compound & space group & system & method & remark & result \\
\hline
C & Fd-3m & K on C's site, in the growth that favours it most, with chemical potentials relative to the elements of -0.47 eV for K and 0.12 eV for C & r2SCAN with HSE06 band edges & not converged with the cell's size; an unsure finite-size correction; not checked against measurements & ΔE$_{f}$(q = -3) with the Fermi energy at the VBM 33.71 eV \\
amorphous InGaZnO$_{4}$ generated with a cooling rate of 3 K/ps & - & O atom (bonded to 1 In and 2 Ga; 2.78 Å from the defect) at an O vacancy holding two H (charge 0; as two H on metals; the missing O was bonded to 2 In and 1 Zn; nearest metals In at 2.0 Å, In at 2.1 Å, Zn at 2.2 Å, Ga at 2.9 Å and Zn at 3.3 Å) & DFT-r2SCAN & not checked against measurements; a learned potential made the glass; with the core hole its sign may differ & O 1s XPS binding energy shift (initial-state approximation) referenced to the mean of all O sites in the defect-free film -0.35 eV; O 1s binding energy shift in the initial-state approximation, relative to the same atom without the defect -0.27 eV \\
a-Si$_{3}$N$_{4}$ surface bearing 4.3 NH$_{2}$ groups and 4.3 NH groups per nm² & - & reaction [C2H3O2]* + MoO2Br2 → Br* + [C2H3O2]MoO2Br at a full inhibitor layer of acetic acid (bound by AcOH + NH2* → C2H3O2* + NH3; 4.3 per nm²), simulation cell cross-section 1.16 nm² & optB88-vdW//r2SCAN+rVV10 & not checked against measurements; its edge-sharing tetrahedra may be unusually reactive; one patch of a glass that a learned potential made; the separated products may be too high; the slab has a lower form & reaction energy from the separated reactants to the separated products 0.64 eV \\
freestanding (010)-oriented HfO$_{2}$ thin film 6 cation layers thick, cut from the ferroelectric orthorhombic Pca2_1 phase & - & polar c direction, ε$_{∥}$ = +3% (biaxial), both faces bare & r2SCAN+rVV10 & not checked against measurements; it may have no barrier to the lower form; only metastable & γ$_{surf}$ (mean of both faces, relative to the equally strained crystal) 2.15 J/m²; energy difference ΔE relative to the undeformed monoclinic (P21/c) bulk crystal 743.6 meV per cation; relative energy (vs. this slab's lowest-energy structure found) 55 meV per cation; magnitude of the vacuum-level step across the film 0.00 eV \\
La2Ru3Ge5 & Ibam & r2SCAN structure, axes c < a < b & PBEsol + Boltzmann transport with a constant mean free path & not checked against measurements & relative resistivity change in a transverse magnetic field (orbital effect, averaged over three axes, B times mean free path of 100 T nm) 6.5 %; relative resistivity change in a transverse magnetic field (orbital effect, averaged over three axes, B times mean free path of 1000 T nm) 160 %; orbital magnetoresistance with field parallel to current (average of three axes, B times mean free path = 100 T nm) 2.8 %; orbital magnetoresistance with field parallel to current (average of three axes, B times mean free path = 1000 T nm) 28 % \\
Si$_{3}$H$_{8}$/ScSi(010) (Sc/Si-terminated, axis convention c < a < b) & - & - & r2SCAN+rVV10//rev-vdW-DF2 & the same calculation in rev-vdW-DF2 missed its lab check; some starts fell apart, so it may be short-lived & E$_{ads}$ (negative if bound) -2.36 eV; formation energy relative to SiH$_{4}$(g) and H$_{2}$(g) -2.18 eV \\
amorphous InGaZnO_x (In/Ga/Zn molar ratio 1/2/1) & - & O atom (bonded to 2 Ga and 1 Zn; 2.52 Å from the defect) at interstitial H (charge -1; as H on metal; nearest metals Ga at 1.7 Å, Zn at 1.7 Å, Ga at 2.5 Å, Zn at 2.7 Å and Ga at 3.0 Å) & DFT-r2SCAN & such values missed their lab check; a learned potential made the glass; usually not the lowest form at this charge; includes a lasting rearrangement of the glass & ¹⁷O C_Q 4.67 MHz; asymmetry η$_{Q}$ of the quadrupole coupling tensor 0.59 \\
aqueous cleavage of the Sn-O bond of Sn(OH)3-OGa(OH)2(H2O) (a cluster model of an oxide of In, Ga, Zn or Sn, such as IGZO or ITO) by H3PO4 & - & microsolvated by 3 additional H2O, etchant at 1 M, associative route (new group binds the metal first), not the lowest identified & ωB97M-V/SMD//B3LYP-D4 & this method missed its lab check; the metal has fewer neighbors than in many solids, so may react far more easily than its film; the metal may hold too few waters; ωB97M-V's barriers on metals are below measured ones; forms with a further bridge, which can be much lower, were left out & largest free energy barrier at 25 °C measured from the reactants or any preceding minimum 60.9 kJ/mol \\
bare Ru(0001) & - & reaction SiH2(NEt2)2 → SiH(NEt2)2* + H* (SiH2(NEt2)2 = bis(diethylamino)silane) at a full inhibitor layer of aniline (bound by aniline → C6H6N* + ½ H2; 1.9 per nm²), 1.57 nm² cell & rev-vdW-DF2//r2SCAN+rVV10 & not checked against measurements & ΔE$_{TS}$ (vs. separated reactants) -1.90 eV; activation energy from the adsorbed state 0.01 eV; reaction energy before product desorption, relative to the separated reactants -1.98 eV \\
gaseous PtBr2(CO)2 & - & name: dibromodicarbonylplatinum & ωB97M-V//ωB97X-D3(BJ) & not checked against measurements & ionization energy without geometry relaxation 9.62 eV; adiabatic ionization energy 9.15 eV; electron affinity (vertical) 1.13 eV; AEA 2.03 eV; VDE (anion) 2.95 eV \\
Ga2O3 & C2/m & β-gallia-type structure, axes b < c < a, β = 104°, in shear on (100) along [010], other stresses relaxed & DFT-r2SCAN & - & small-strain shear modulus 104 GPa \\
gaseous ZrBr & - & name: zirconium monobromide & PBE0-D3(BJ)//ωB97X-D3(BJ) & not checked against measurements; a ground state's spin is unsure & adiabatic ionization energy 6.57 eV; electron affinity (vertical) 0.95 eV; AEA 0.99 eV \\